DFT results

Q: What does r2SCAN+rVV10 give for the reaction Hf(OiPr)4 → C12H27HfO4* + H* (by C-H scission; Hf(OiPr)4 = tetraisopropoxohafnium) at a full inhibitor layer of butanethiol (bound by BuSH → C4H9S* + ½ H2; 6.1 per nm²), less one molecule per cell, on W (110), bare (1.48 nm² of surface per supercell) (remark: the reference layer relaxed to a lower form)?
A: The partial charge of the reacting W atom at the transition state from Bader analysis is 0.26 e, the partial charge of the reacting C atom at the transition state from Bader analysis is -0.22 e and the partial charge of the reacting H atom at the transition state from Bader analysis is -0.19 e.